DFT results

Calculations on V_Si + H near the interface of an amorphous SiO2 film on amorphous InGaZnO4 (1.8 angstroms inside the SiO2 (amorphous) from interface 1) with r²SCAN (remark: one site in one model; includes a wider rearrangement of the stack; not checked against measurements) yield a binding energy of H relative to a free H atom (positive if bound), charge state +1 before and after binding of 5.22 eV, a binding energy of H relative to a free H atom (positive if bound), charge state 0 before and after binding of 4.76 eV, a binding energy of H relative to a free H atom (positive if bound), charge state -1 before and after binding of 5.08 eV, an energy released on binding a free H atom, with the Fermi level at the valence-band maximum of amorphous InGaZnO4 of 5.21 eV and an energy gain on capture of a free H atom (positive if bound), Fermi level at the centre of the a-InGaZnO4 gap of 5.19 eV.

Calculations on a Si vacancy with added H near the interface of SiO2 on 4H-SiC(11-20) (2.3 Å into the 4H-SiC from interface 1) with HISS (remark: one site in one model; the defect moves or rebonds away from this site; a broken-symmetry spin state; the passivant doesn't stay bonded at the defect; its rebonding leaves an atom further out short of a bond; its depth differs with its charge; not checked against measurements) yield a binding energy of H relative to a free H atom (positive if bound), charge state 0 before and after binding of 3.81 eV.

With HISS, we obtain for B on Ge's site with added H near the interface of GeO2 on Ge(001) (3.6 Å into the Ge from interface 1) (remark: one site in one model; not checked against measurements) a binding energy of H relative to a free H atom (positive if bound), charge state -1 before and after binding of 1.60 eV, an energy required to remove H as a free atom with E_F at the top of the Ge valence band of 2.27 eV, a BE relative to gas-phase atomic H (E_F = (E_C + E_V)/2 of Ge, positive = favorable binding) of 1.80 eV and a binding energy relative to an isolated H atom with the Fermi level at the Ge conduction band minimum (positive = bound) of 1.60 eV.